First-principles data

| compound | symmetry | system | functional | remark | result |
|---|---|---|---|---|---|
| tetragonal rubidium niobate (RbNbO3) | P4mm | - | B3LYP | - | calculated bandgap 3.4 eV |
| trigonal GaAlAs2 | P3m1 | at p = 1.5 GPa | PBE0@PBE | - | calculated smallest direct gap 2.361 eV |
| orthorhombic Ba3HfZr2O9 | Cmmm | - | SevenNet-l3i5 (machine-learned potential) | - | formation enthalpy -3.3 eV per atom |
| rhombohedral Hf3O | R-3c | - | PW91 | doubtful: it includes the strain energy of another functional's geometry | formation enthalpy -1.4 eV per atom |